Calculated properties

Crystal	Space group	Case	Theory	Remark	Result
amorphous SiO2 with a surface OH density of 4.1 nm⁻²	-	reaction O-H* + O-Si(OH)3* → (O)2Si(OH)2* + H2O (condensation; following O-H* + SiCl4 → O-SiCl3* + HCl and then O-SiCl3* + H2O → O-SiCl2(OH)* + HCl and then O-SiCl2(OH)* + H2O → O-SiCl(OH)2* + HCl and then O-SiCl(OH)2* + H2O → O-Si(OH)3* + HCl; the grafted Si is bonded to one O of the surface), 1.45 nm² supercell	rev-vdW-DF2//r2SCAN+rVV10	not checked against measurements; one patch of a glass that a learned potential made	reaction energy to the separated products 0.76 eV; ΔEr (to separated products, best site found) 0.56 eV; reaction energy excluding product desorption 0.26 eV; volatile by-product desorption energy 0.49 eV
CoSi2(111) with Si–Co–Si trilayer termination and 8.2 N atoms nm⁻² adsorbed on the initially clean surface	-	1.10 nm² surface cell	r2SCAN+rVV10	a rebuilt layer, which a real surface needn't reach	average Bader atomic charge before the modification, for lifted surface Si bonded to 1 of the added N 0.57 e; post-modification mean Bader charge, lifted surface Si bonded to 1 added N 1.03 e; average length of the intact Si–Co back bonds before surface modification (lifted surface Si bonded to 1 added N) 2.306 Å; ⟨d(Si–Co)⟩ after modification (unbroken back bonds, lifted surface Si bound to 1 added N) 2.726 Å
P in place of Si at the coincidence-lattice heterointerface of C54 TiSi2(001) and a graphene bilayer	-	1 solute per 0.59 nm², 1:4 surface-cell match, 0.1° rotation, graphene strained -2.8% and -3.4%, a < b < c setting	RPBE+D4	not checked against measurements; an idealized interface, with no sites tried inside the graphene	minimum segregation energy over all sites, relative to a substitutional site in bulk TiSi2 (negative if bound) -0.44 eV
4H-SiC	-	complex formed by a Ga atom occupying a Si lattice site and a Mg atom occupying a Si lattice site (Ga_Si–Mg_Si), 4H polytype, charge -1, Cs symmetry, local vibrational mode: the highest of 3, mostly of atoms other than the defect's Mg, in a phonon gap	r2SCAN meta-GGA	its lab check passed, but had no case like this; the ground state's spin is unsure	change in harmonic vibrational wavenumber when magnesium-26 replaces magnesium-24 in the defect center -1.4 cm-1; Δν_harm (¹²C→¹³C, one C at 2.05 Å from defect Mg) -14.7 cm-1
SiH4 on the Co/Si-terminated CoSi(100) surface at an initial Si adatom coverage of 13.7 nm⁻²	-	surface cell area 1.17 nm²	RPBE//rev-vdW-DF2	the same calculation in rev-vdW-DF2 missed its lab check on clean surfaces	Ead (negative = bound) 0.13 eV
single W adatom on Ru(0001) with Ag in a quarter of its top layer	-	-	DFT (PBEsol)	the added element's arrangement is assumed	shortest distance to an Ru atom at the most stable adsorption site 2.33 Å; had at the global-minimum site (zero at the clean surface's outermost atom) 1.28 Å; Bader charge in the most favourable adsorption site 0.49 e; absolute Hirshfeld spin moment of the adatom at its most stable site 0.00 μ_B
wurtzite GaN	-	complex formed by an As atom occupying a N lattice site and a F interstitial defect (As_N–F_i), charge 0, spin 1/2, about Cs symmetry, nucleus: Ga with 4 N at 1.97 to 2.01 Å and 1 F at 2.04 Å, 3.79 Å from the atom with the most spin, mean of 2 alike	HSE06 hybrid DFT	this charge is never the stable one; the isotropic part lacks core polarization	smallest-magnitude principal value of the ⁶⁹Ga hyperfine tensor -12.1 MHz; ⁶⁹Ga principal hyperfine coupling constant (second largest in magnitude) -13.5 MHz; ⁶⁹Ga A-tensor eigenvalue of largest magnitude -13.6 MHz
Ge interface diffusion at the Ru(0001) ∥ TiN(111) CSL interface (Ti termination)	-	domain-matched at 16:13 surface unit cells, 13.9° twist, TiN carrying strains of 0.3% and 0.3%	RPBE	the same calculation in r2SCAN missed its lab check; an idealized interface	relative energy of substitutional Ge, referenced to the most stable Ge state there 0.00 eV; relative energy of the substitutional Ge–vacancy pair on Ru sites, referenced to the most stable Ge state there 1.26 eV
zincblende BN	-	N self-interstitial (N_i), N↑ − N↓ equivalent to 1 μB at q = 0 and 0 μB at q = -1	r2SCAN meta-GGA	this method missed its lab check	transition level ε(0/−) measured from the VBM 2.79 eV; transition level ε(0/−) measured down from the CBM 2.20 eV
reaction Ni(dmap)2(g) + 2 BH3(g) → Ni(s) + 2 BH2OCH(CH2N(CH3)2)(CH3)(g) + H2(g)	-	dmap: 1-dimethylamino-2-propoxide	ωB97M-V with measured sublimation enthalpies	this method missed its lab check	reaction enthalpy at 298 K -4.59 eV
ZrHfO4	No. 7	complex formed by a Ta atom occupying a Hf lattice site and an Y atom occupying a Hf lattice site (Ta_Hf–Y_Hf), polar orthorhombic phase, Hf and Zr in alternate (001) planes, charge +1, spin 1/2, about C1 symmetry, nucleus: Zr with 7 O at 2.04 to 2.26 Å, 3.13 Å from the atom with the most spin	HSE06 hybrid DFT	a lower, rearranged state exists; the isotropic part lacks core polarization	⁹¹Zr dipolar hyperfine term T (A∥ = a_iso + 2T) -0.29 MHz
carbon interstitial (C_i) in the vicinity of the Al2O3–4H-SiC(0001) interface	-	depth 0.6 Å in the amorphous Al2O3 from interface 2 with the C-face (000-1) 4H-SiC, bonds to 1 C and 1 O when charged +2, to 1 Al, 1 C and 1 O when charged -4	HSE06 hybrid DFT	one site in one model	net spin magnetic moment in charge state 0 0.00 μ_B; nearest-neighbour distance of the C atom (C–O), q = 0 1.268 Å; net atomic charge on the C atom from IAO population analysis, charge state 0 0.59 e
Al_Ga near the a-Al2O3/a-InGaZnO4 interface	-	5-coordinated site (all O) in amorphous InGaZnO4, 0.3 Å away from interface 2	TASK	one site in one model; shallow levels aren't counted	equilibrium trap charge state with EF at Ev of a-InGaZnO4 2 e; q(EF = E_CBM), a-InGaZnO4 0.00 e
thermal atomic layer deposition of MoSi2 on the Si-terminated (10-11) surface of hexagonal MoSi2 using Mo(PF3)6 followed by Si3H8	-	doses: 10 Pa for 2 s then 100 Pa for 10 s, with 5 s purges	a mean-field microkinetic model on RPBE//rev-vdW-DF2 (worse than guessing on published processes)	this model missed its lab check; no growth of MoSi2; that may be false, as this functional puts deposition too far uphill	net number of Mo atoms deposited per unit area per cycle at 400 °C 0.00 atoms/nm²; net number of Si atoms deposited per unit area per cycle at 400 °C 0.00 atoms/nm²
Ru2Si	No. 62	unsupported (100) film with a thickness of 0.7 nm, made, 16-atomic-layer slab, both surfaces Ru-terminated, unrelaxed spacing of 0.18 Å to the subsurface Si layer, T = 300 K, transport along [001]	PBEsol + non-self-consistent spin-orbit coupling on rescaled r2SCAN geometries	not checked against measurements; functionals differ widely on its moments	ballistic conductance per unit width at E − EF = -0.2 eV 3.46 G₀/nm; ballistic conductance per unit width at E − EF = -0.1 eV 2.54 G₀/nm; ballistic conductance per unit width at E − EF = +0.1 eV 3.35 G₀/nm; ballistic conductance per unit width at E − EF = +0.2 eV 2.60 G₀/nm
Ge(100)(2×1) with two Br atoms per dimer (one on each Ge)	-	etch step (*Ge)GeBr3 + HBr(g) → *GeH + GeBr4(g) (HBr breaking the last Ge-Ge back bond; once the site has reacted with 2 HBr), 1.28 nm² surface cell	r2SCAN+rVV10	includes the strain of a crowded layer; the saddle covers only a later part of the step	difference in outward supercell dipole between the transition state and the starting surface (TS minus surface) 0.15 e Å; Hirshfeld (stockholder) charge of the reacting bromine atom in the activated complex -0.16 e; Hirshfeld (stockholder) charge of the reacting hydrogen atom in the activated complex -0.02 e
bare θ-TaN(0001), ending in Ta	-	O atom (in C6MoO6; bonded to C, and to 3 Ta of the surface; one of 2 alike) of reacted Mo(CO)6 (split into C5MoO5 (on Ta) and CO (on Ta)), adsorbate coverage of 1.12 per nm²	RPBE ΔSCF on r2SCAN+rVV10 geometries	not checked against measurements; the surface is metastable, as it has a lower form; other products may be lower	core-level shift (CLS) of O 1s, after addition of the surface's pre-adsorption work function, with respect to O bound to C in the free hexacarbonylmolybdenum(0) molecule -2.11 eV
reaction HfF4(g) + 3 SiH3CH3(g) → HfSi(s) + 2 SiF2(g) + 3 H2(g) + 3 CH4(g)	-	-	RPBE//rev-vdW-DF2	this method missed its lab check, putting depositions too far uphill	reaction energy without zero-point or thermal corrections 2.14 eV; Gibbs free energy change at 200 °C for gaseous reactants and products each at 1 bar -0.04 eV; Gibbs free energy change at 300 °C for gaseous reactants and products each at 1 bar -0.49 eV; Gibbs free energy change at 400 °C for gaseous reactants and products each at 1 bar -0.93 eV
zincblende GaAs	No. 216	complex formed by a N atom occupying an As lattice site and a H interstitial defect (N_As–H_i), charge 0, spin 1/2, about C3v symmetry, nucleus: H with 1 N at 1.04 Å, part of the defect, 2.19 Å from the atom with the most spin	DD-PBE0 on HSE06 geometries	-	isotropic hyperfine constant a of the ¹H nucleus -19.1 MHz; ¹H anisotropic hyperfine constant b (A∥ = a + 2b) 19.7 MHz; N↑ − N↓ in the atom's Voronoi cell 0.184 electrons
Si(100)-(2×1) with the dangling bond of every dimer atom saturated by one Cl	-	C atom (in C4H11O3P; bonded to 2 H and 2 C; C-C 1.53 Å) of reacted BuPO3H2 (bonded to the surface, from which Cl came loose), adsorbate coverage of 0.42 per nm²	r2SCAN ΔSCF on r2SCAN+rVV10 geometries	its lab check passed, but had no case like this; other products may be lower	C 1s BE (vs. E_vac of the adsorbate-free surface, one-point calibration to experiment) 290.68 eV
Y,Ge-codoped t-ZrO2 (P42/nmc) with 12.5% Y and 6.25% Ge on the cation sublattice and 3.12% of O sites vacant for charge compensation	-	fully relaxed, single Zr26Y4Ge2O62 SQS	HSE06 on r2SCAN+rVV10 geometries	not checked against measurements; the polar phase is strongly distorted	highest occupied energy level vs. that of the polar Pca2_1 polymorph, aligned on the anions -0.12 eV; E_CBM − E_CBM(polar Pca21 phase), aligned at the anions 0.15 eV
the second transition state in the aqueous cleavage of the Si-O bond of Si(OH)3-OH by OH⁻	-	no further explicit waters, etchant at 1 mol/L, associative path; at this point: Si-O breaks	ωB97M-V/SMD//B3LYP-D4	-	Si-O Wiberg bond order (bond to the leaving group) 0.21; q_IAO(central Si) 1.91 e; IAO charge q(O) of the leaving atom -1.10 e
V_O–H complex near the a-SiO2/a-InGaZnO4 interface	-	5.6 Å from interface 2 on the amorphous SiO2 side	HSE06 hybrid DFT	one site in one model	net spin magnetic moment in charge state +1 0.00 μ_B; nearest-neighbour distance of the H atom (H–Si), q = +1 1.564 Å; net atomic charge on the H atom from IAO population analysis, charge state +1 -0.23 e
otherwise clean InP(110)	-	reaction C2H5* + H* → C2H6(g) (recombinative desorption) at two top atoms that face each other across a trough (In-C2H5 and P-H), 1.47 nm² cell	HSE06-D3(BJ)//r2SCAN+rVV10	not checked against measurements	reaction energy to the separated products -0.43 eV; reaction energy, final state = products on the surface before desorption -0.76 eV; energy of desorption of the gaseous product 0.33 eV
monoclinic ZrO2	P21/c	Mn on Zr's site, charge -2, spin 5/2, about C1 symmetry, nucleus: O with 2 Zr at 1.98 to 2.07 Å and 1 Mn at 2.12 Å, 2.12 Å from the atom with the most spin	HSE06 hybrid DFT	-	isotropic hyperfine interaction with the oxygen-17 nucleus -7.39 MHz; electron–nuclear dipolar coupling constant T for ¹⁷O (A∥ = A_iso + 2T) -0.97 MHz; ¹⁷O NQCC -0.73 MHz; η 0.51; N↑ − N↓ in the atom's Voronoi cell 0.046 electrons; site-projected net spin of s character (PAW sphere) 0.004 electrons
a single H adatom on Os(0001)	-	-	RPBE	the same calculation in r2SCAN+rVV10 missed its lab check on barriers	lowest-barrier direction's hop activation energy 0.102 eV
vapor-phase conversion of TaCl5 to Ta(CH3C(O)O)Cl4 by protonolysis with CH3C(O)OH (byproduct HCl)	-	-	ωB97X-D3(BJ)	-	new Ta–O bond length in the first product 2.14 Å; Ta–O Mayer bond order in the first product (new bond) 1.21; net atomic charge of Ta in the first product by Hirshfeld partitioning 0.63 e; distance between the newly bonded H and Cl atoms in the second product 1.28 Å; second-product Mayer bond order for the newly created H–Cl bond 0.99
phenylamine adsorbed on an unpassivated gold (111) surface	-	molecular adsorbate, areal density 0.86 nm⁻²	r2SCAN+rVV10	the real surface's reconstruction is left out	adsorbate charge state from Bader charge analysis (net charge, electron gain negative) 0.18 e; adsorption-induced work function change -0.94 eV
bare Al(111) substrate	-	ordered monolayer of the phosphonic acid C12H11O3P (R-PO(OH)2 → RPO3H* + ½ H2, R = biphenyl-4-yl), surface density 4.84 molecules per nm², 2 in each cell	r2SCAN+rVV10 on rev-vdW-DF2 geometries	this kind of calculation missed its lab check; such changes were mostly too negative; a thicker slab binds a little more weakly	work function change upon coating -2.31 eV
a-Ga-Zn-O (cation ratio Ga:Zn = 1:5)	-	Zn atom (neighbours O at 1.94, 1.97, 2.04 and 2.05 Å; nearest metal Ga at 3.18 Å; 5.08 Å from the defect) at an O vacancy holding one H (charge 0; as H on metal; the missing O was bonded to 2 Ga and 1 Zn; nearest metals Ga at 1.9 Å, Ga at 2.1 Å, Zn at 2.5 Å, Zn at 2.8 Å and Zn at 2.8 Å)	r2SCAN meta-GGA	not checked against measurements; a learned potential made the glass; it may ionize in a larger cell; the isotropic part lacks core polarization; this form is never the stable one in HSE06	a_iso(⁶⁷Zn) 8.5 MHz; smallest-magnitude principal component of the zinc-67 hyperfine interaction 8.1 MHz; intermediate-magnitude principal value of the ⁶⁷Zn hyperfine tensor 8.3 MHz; largest-magnitude principal component of the zinc-67 hyperfine interaction 9.1 MHz
gaseous ZnCl(StBu)	-	name: (tert-butanethiolato)chlorozinc	G0W0@ωB97X-D3(BJ)//ωB97X-D3(BJ)	not checked against measurements	negative of the energy of occupied level 2 relative to vacuum, counted from the highest, degenerate levels grouped 10.5 eV; negative of the energy of occupied level 3 relative to vacuum, counted from the highest, degenerate levels grouped 11.5 eV; negative of the energy of occupied level 4 relative to vacuum, counted from the highest, degenerate levels grouped 11.5 eV; negative of the energy of occupied level 5 relative to vacuum, counted from the highest, degenerate levels grouped 11.6 eV; negative of the energy of occupied level 6 relative to vacuum, counted from the highest, degenerate levels grouped 12.5 eV; negative of the energy of occupied level 7 relative to vacuum, counted from the highest, degenerate levels grouped 13.0 eV
protolytic elimination of CH4 from B(CH3)3 + CH3SH to form B(CH3)2(SCH3) in the gas phase	-	-	ωB97X-D3(BJ)	-	r(B–C) of the reacting bond in the first reactant 1.58 Å; BO_Mayer(B–C) of the reacting bond in reactant 1 1.19; B partial charge in the first reactant (Hirshfeld scheme) 0.20 e; H–S interatomic distance for the bond undergoing reaction in the second reactant 1.34 Å; MBO(H–S) for the reacting bond in the second reactant 0.98